DFT results

Formula; System; Functional; Remark; Q_Bader/A of the lower V [e/nm²]; net Bader charge per unit area of the upper Ir [e/nm²]
(110) BCC V/(111) FCC Ir stack; stack given from the bottom up, 15/14 in-plane cell matching, maximum strain 1.8%, parallel close-packed rows; r²SCAN; an idealized interface; 7.5; -7.5